Calculated properties

At the GGA-PBE level, NaSrHg2Pb2 in P-6m2, hexagonal shows a net moment of 0.00 μB per atom. At the r2SCAN+rVV10 with independent particles and HSE06's gap, at long wavelengths level, Tc2O7 in Pbca, orthorhombic shows a long-wave birefringence by independent particles of 0.105 and a long-wave refractive index by independent particles of 2.21. At the r2SCAN+rVV10 level, HgCdSiTe4 in P-42_1m, tetragonal shows a volume of 33.7 Å³ per atom. At the r²SCAN level, NaIr(SO4)2 in P-3, trigonal shows a net moment of 0.00 μB per atom. According to GGA-PBE, YFeSi in P4/nmm, tetragonal has a net moment of 0.00 μB per atom. At the r2SCAN with spin-orbit coupling level, SnTe in P6_3/mmc, hexagonal shows a band gap by r2SCAN with spin-orbit coupling of 0.00 eV and a topological band gap by r2SCAN of 0.00 eV. According to GGA-PBEsol, PbThTe in P4/nmm has a logarithmic mean energy of the phonons that couple of 9.9 meV and a product of λ and the phonons' mean square energy of 22 meV². According to r²SCAN, famatinite-type Cu3AsSe4 has a net moment of 0.00 μB per atom. According to rev-vdW-DF2, Rb2LiAlH6 in Fm-3m, cubic has a net moment of 0.00 μB per atom. At the r²SCAN level, BaPdP in P-6m2, hexagonal shows a resistivity at 300 K of a square wire 8 nm wide in r2SCAN of 30.2 μΩ cm. At the r²SCAN level, NaZnBi in P4/nmm, tetragonal shows a density of 6.40 g/cm³, an energy above competing phases of 10 meV/atom, a cohesive energy of 1.89 eV/atom and a states at Fermi level of 0.11 per eV per atom. At the optB86b-vdW level, RbIn2BrCl2 in Immm, orthorhombic shows an energy of formation of -1.24 eV per atom. According to r2SCAN+rVV10, Cs2Cu2TiTe4 in C222, orthorhombic has a net moment of 0.00 μB per atom. According to r²SCAN, KPtSbO4 in Pnma, orthorhombic has an energy of formation of -1.34 eV per atom. According to r2SCAN+rVV10, ThNI in P4/nmm (remark: without LO-TO splitting) has a top optical phonon of 571 cm⁻¹. According to r2SCAN+D4, HgBrF in Pmmn, orthorhombic has a lowest optical vibration at Γ of -29 cm⁻¹ and a highest vibration at Γ, with the longitudinal shift of 325 cm⁻¹. At the r2SCAN, at 0 K, by one route level, rhombohedral Al4C3 shows a spontaneous polarisation of 0.0 μC/cm². According to r²SCAN, dolomite-type MgSn(BO3)2 has a density-of-states mass of the electrons of 0.75 mₑ, an electron mass in the lightest direction of 0.58 mₑ, an electron mass in the heaviest direction of 1.39 mₑ, an electrons' distance to the next band at their edge of 2.77 eV, a density-of-states mass of the holes of 12.60 mₑ and a hole mass in the lightest direction of 2.52 mₑ. According to r²SCAN, Mg2BeZn3 in R-3m has an energy of formation of -0.08 eV per atom. At the r2SCAN+rVV10 level, CsGaTe2 in C2/c shows a volume of 39.6 Å³ per atom. According to GGA-PBEsol, rock-salt NbC in Fm-3m (wavelength: 633, thickness: 10) has a yellowness b* of 7, a chroma C* of 7, a share of sunlight that a flat surface absorbs of 39 %, a transmittance of daylight through a film 10 nm thick of 39 %, a width of the hyperbolic range of photon energy of 0.00 eV and a contrast of the reflectance between polarisations at 633 nm of 0 points. According to HSE, KCuS in Pnma has a computed least direct gap of 2.97 eV. At the r2SCAN+U, harmonic level, Li2CrO3 in Immm, orthorhombic shows a lowest optical phonon at Γ (negative if imaginary) by r2SCAN+U of 234 cm⁻¹, a highest phonon at Γ without the LO shift by r2SCAN+U of 628 cm⁻¹, a lowest phonon among the waves that double the cell (negative if imaginary) by r2SCAN+U of 100 cm⁻¹, a most imaginary phonon (negative, or 0 if there is none) by r2SCAN+U of 0 cm⁻¹, a top of the phonon spectrum by r2SCAN+U of 684 cm⁻¹ and a mean phonon frequency by r2SCAN+U of 396 cm⁻¹. According to HSE, LaCuOS in P4/nmm, tetragonal has a computed least direct gap of 2.89 eV. Experimentally, LaCuOS (P4/nmm) has an optical gap of 3.14 eV (tetragonal, direct).